[HSE06 with spin–orbit coupling] Pt2NiGe [Fmmm]: intrinsic σ/τ at 300 K = 54 ×10¹⁸ per Ω m s, intrinsic σ/τ at 600 K = 64 ×10¹⁸ per Ω m s, intrinsic σ/τ at 900 K = 76 ×10¹⁸ per Ω m s
[r²SCAN] sulvanite Cu₃NbS₄: highest phonon frequency ω_max = 442 cm⁻¹, ω_LO,max at Γ = 442 cm⁻¹, average phonon frequency = 212 cm⁻¹, Debye temperature Θ_D based on the mean phonon frequency ⟨ω⟩ = 406 K, largest frequency gap in the phonon band structure = 140 cm⁻¹, energy of zero-point lattice vibrations = 39.4 meV atom⁻¹
[r²SCAN+rVV10] CdSe [R3m] (remark: without LO-TO splitting): top zone-centre optical mode = 194 cm⁻¹
[r²SCAN+rVV10] Ga₂Se₂S [Imm2], temp. 300 K: frequency ω at which the normalized cumulative κ_L of 100 nm grains reaches 50% = 63 cm⁻¹, frequency ω at which the normalized cumulative κ_L of 100 nm grains reaches 90% = 112 cm⁻¹
[r²SCAN+rVV10] VP₂S₆ [P1], temp. 600 K: frequency ω at which the normalized cumulative κ_L of 100 nm grains reaches 50% = 63 cm⁻¹, frequency ω at which the normalized cumulative κ_L of 100 nm grains reaches 90% = 122 cm⁻¹
[r²SCAN with spin–orbit coupling] Cu2ZnSnSe3S [Cm], holes (remark: The undoped crystal's own electrons and holes change the coefficient by 10 μV/K or more up to 10¹⁹ per cm³ at 300 K, up to 10²⁰ at 600 K and up to 10²⁰ at 900 K, and the second set's often at heavier doping and lower temperature too. Those values, of which some even have their sign reversed, hang on the gap, and on giving electrons and holes the same relaxation time. r2SCAN usually makes a gap too narrow. HSE06 gives these bands a gap of 0.68 eV): S (600 K, doping 1e+18 cm⁻³) = -51 uV/K, S (600 K, doping 1e+19 cm⁻³) = 60 uV/K, S (600 K, doping 1e+20 cm⁻³) = 245 uV/K, S (600 K, doping 1e+21 cm⁻³) = 117 uV/K
[r²SCAN] RuSe2 [Pa-3]: optical dielectric constant = 16.4, ε_ion = 4.38, refractive index (RI) = 4.05, birefringence = 0.000, reflectivity below the band gap = 0.364, high-frequency polarizability α_∞ = 10.6 Å³ per formula unit
[r²SCAN+U and HSE06] SrCuCoF₆ [C2] (remark: signs depend on the cell's orientation): piezoelectric strain constant d14 = -2.0 pC/N, piezoelectric strain constant d16 = -14.3 pC/N, piezoelectric strain constant d21 = 1.8 pC/N, piezoelectric strain constant d22 = -5.7 pC/N, piezoelectric strain constant d23 = 1.7 pC/N, piezoelectric strain constant d25 = -3.9 pC/N